DFT results

* YSc5N6 (yttrium scandium nitride) in C2/m, #12, (111) face, Sc2N2 termination above YScN2, from the bulk band edges: r²SCAN ionization potential 3.56 eV
* ordered BaSe0.8S0.2 (001) surface in Immm, #71, half a layer of BaSe termination above BaSe, BaSe and BaSe, from the bulk band edges: r2SCAN+rVV10 ionization potential 4.66 eV
* Mg3V2O8 (magnesium vanadium oxide) in Cmce, #64, (010) face, half a layer of MgO2 termination above VO2, from the bulk band edges: HSE ionization potential 9.56 eV
* tetragonal NaAlH4 (101) surface, H termination above H, Al and H, from the bulk band edges: r²SCAN ionization potential 7.78 eV
* AlRhO3 (aluminum rhodium oxide) in P63/mmc, #194, (10-10) face, AlO2 termination above Rh2O2, from the bulk band edges: HSE ionization potential 6.41 eV
* LaP3O9 (110) surface in C2221, #20, LaO termination above 2 O, from the bulk band edges: r²SCAN ionization potential 6.90 eV
* Ba3Mn2PtO9 (barium manganese platinum oxide) in R-3m, #166, (01-12) face, half a layer of O termination above Ba, from the bulk band edges: r2SCAN+U ionization potential 4.66 eV
* LaSiAs3 in Pna21, (110) surface, ending in La over LaAs, from the bulk band edges: HSE ionization potential 4.39 eV